Computed values

Task: estimate the r²SCAN+rVV10 result for a surface W atom (bonded to H and 10 W, and to C of the adsorbate; level with the adsorbate-free surface's top heavy atom; one of 2 alike) beside the adsorbed product of the step NMe2* → MeN=CH2* + H* (earlier: NMe2 is adsorbed alone) on W(110) (clean surface) (adsorbed at a surface density of 0.88 × 10¹⁴ per cm²) (remark: the product may have lower forms).
Answer: tungsten–hydrogen bond length 2.04 angstrom, shortest W-W bond distance 2.68 angstrom, largest bond length d(W–W) 3.28 angstrom and r(W_surf–C_ads) 2.25 angstrom